First-principles data

## ordered Sn1.5Ge0.5S3 (space group P21/m)
r2SCAN+rVV10 shifted to the HSE06 gap results
refractive index at 589 nm (at 35° from c): 3.03
refractive index at 589 nm (at 19° from a): 3.34
refractive index at 589 nm (along b): 3.33

## Ba-Ag-Ga compound Ba2AgGa7 (space group P-4m2)
r²SCAN results
remark: metallic, and in good metals electrons carry most of the heat
bulk over shear modulus: 1.75
longitudinal sound speed: 3.85 km/s
transverse sound speed: 2.19 km/s
mean sound speed: 2.44 km/s
Debye temperature: 257 K
minimum lattice thermal conductivity: 0.57 W/(m K)